DFT results

- RbAuS₂ (P4/mbm, no. 127): DFT-PBEsol (remark: doubtful) direction-averaged hole mass mh (harmonic mean) 7.373 mₑ
- AcLaTl₂Se₂S₂ (P2/m, no. 10), +0.75% shear strain between [010] and [100]: r²SCAN+SOC E(ε) − E(0) 0.136 meV/atom, shear component of the stress tensor 0.182 GPa